DFT results

Formula; Space group; Theory; Calculated E_gap [eV]
orthorhombic Ba2Sb2Te5; P2_12_12_1; HSEsol; 1.24